First-principles data

bare Ru(0001), reaction Ru(tmm)(CO)3 → Ru(tmm)(CO)2* + CO* (Ru(tmm)(CO)3 = tricarbonyl(trimethylenemethane)ruthenium) at a full inhibitor layer of HCOOH (bound by HCOOH → CHO2* + ½ H2; 7.6 per nm²), 1.57 nm² cell
functional: r²SCAN+rVV10
remark: the inhibitors move aside, over an unknown barrier
reacting Ru-C distance at the transition state (shorter of two): 3.11 Å
reacting Ru-C distance at the transition state (longer of two): 3.67 Å

clean (110) surface of tungsten, reaction Ru(tmm)(CO)3 → Ru(tmm)(CO)2* + CO* (Ru(tmm)(CO)3 = tricarbonyl(trimethylenemethane)ruthenium) at a full inhibitor layer of pyridine (bound by pyridine → C5H4N* + ½ H2; 4.7 per nm²), slab cell with a surface area of 1.48 nm²
functional: r²SCAN+rVV10
remark: an unconfirmed saddle; the inhibitors move aside, over an unknown barrier
reacting Ru-C distance at the transition state: 2.91 Å
reacting C-W distance at the transition state: 4.29 Å